Simulation summary

Task: estimate the r2SCAN+U+rVV10 result for K2Mo2O5(C2O4)2·2H2O (space group P21/c).
Answer: convex hull distance ΔE_hull 94 meV atom⁻¹ and density 2.77 g cm⁻³